Calculated properties

When C₆H₆IP [P2₁/m, No. 11] (at 1 GPa) is calculated with r2SCAN+D3(BJ), the volume is 12.0 Å³/atom.

When scandium iodide (ScI₃) [P6₃/m, No. 176] (started as P63) is calculated with r2SCAN+D3(BJ)+SOC, the volume is 41.9 Å³/atom.